When Gd3AlO (Pm-3m) is calculated with r2SCAN, the net magnetic moment is 0.00 μB per atom.
When SrGa (R-3m) is calculated with r²SCAN+rVV10, the net magnetic moment is 0.00 μB per atom.
When magnesium pyrosulfate (P-1) is calculated with r²SCAN+rVV10, the net magnetic moment is 0.00 μB per atom.
We ran r2SCAN on Sc2Au2Sn (P4/mbm) and found that its net magnetic moment is 0.00 μB per atom.
We ran HSE06 on Mg7CoV8O16 (P-1) and found that its net magnetic moment is 0.00 μB per atom.
We ran r2SCAN on Sr16Y8Ta7NbO48 (I4/m) and found that its net magnetic moment is 0.00 μB per atom.
When W15MoB16 (C2) is calculated with r2SCAN, the net magnetic moment is 0.00 μB per atom.
When Ca2GaSnN (P21/m) is calculated with r²SCAN+rVV10, the net magnetic moment is 0.00 μB per atom.
We ran r2SCAN on Fe2CrGe (Fm-3m) and found that its net magnetic moment is 0.00 μB per atom.
When V2Mo2O11 (R-3m) is calculated with r²SCAN+U, the net magnetic moment is 0.00 μB per atom.
We ran r²SCAN+rVV10 on K2WO4 (C2/m) and found that its net magnetic moment is 0.00 μB per atom.
When Ag8V7ReF48 (R-3) is calculated with r2SCAN (remark: the magnetic order is undecided), the net magnetic moment is 0.03 μB per atom.
We ran r²SCAN+U+rVV10 on Cr5(PO4)4 (P-1) (remark: the magnetic order is undecided) and found that its net magnetic moment is 0.16 μB per atom.
When Ca7TiSn4Se16 (C2/m) is calculated with HSEsol (remark: the magnetic order is undecided), the net magnetic moment is 0.00 μB per atom.
We ran r²SCAN+rVV10 on Ruddlesden-Popper Ba3Zr2S7 (I4/mmm) and found that its net magnetic moment is 0.00 μB per atom.
We ran r2SCAN on L12 TiCo3 (Pm-3m) and found that its net magnetic moment is 0.71 μB per atom.